Calculated properties

* RhSn$_2$ [I4/mcm, tetragonal], Ag replacing Rh (Ag$_{\mathrm{Rh}}$), substituted fraction x = 1/8: N12 (remark: doubtful) substitution energy 1.60 eV